Simulation summary

Compound; Symmetry; Theory; Remark; Energy of mixing from CsF and CsI in the Fm-3m structure [meV/atom]
Cs4I3F; Pm-3m; DFT (LDA); doubtful: the cell and its end members may not have kept one structure; 161.9